r2SCAN+SOC predicts that WTi$_{5}$C$_{3}$ (P3m1, #156) has an atomic volume of 13.0 Å^3/atom. LDA predicts that AlGaCuTi (Pmmm, #47) has an atomic volume of 13.7 Å^3/atom. r2SCAN predicts that MgCd$_{6}$Se$_{3}$Te$_{4}$ (R3m, #160) has an atomic volume of 32.2 Å^3/atom. PET-MAD-S 1.6 (machine-learned potential) predicts that Cd3ZnS3Te (R3m) has an atomic volume of 26.0 Å^3/atom. r2SCAN predicts that NiLaGe (I4$_{1}$md, #109) has an atomic volume of 21.1 Å^3/atom. PBEsol predicts that TiSc$_{2}$GeC (P4/mmm, #123) has an atomic volume of 15.9 Å^3/atom. r2SCAN gives PdRb$_{2}$Se$_{2}$ (Immm, #71) an atomic volume of 29.6 Å^3/atom. ωB97X gives HgCdZn$_{2}$S$_{3}$Se (Amm2, #38) an atomic volume of 23.4 Å^3/atom.